[r²SCAN+rVV10] LiNiRuF6 [#149]: total magnetic moment per atom = 0.33 μB/atom
[HSE06] RbMnAs [#129]: total magnetic moment per atom = 0.00 μB/atom
[r²SCAN] ordered Ga0.6Al0.4As [#5]: total magnetic moment per atom = 0.00 μB/atom
[r²SCAN+rVV10] K4V5O14 [#5] (remark: the magnetic order is undecided): total magnetic moment per atom = 0.04 μB/atom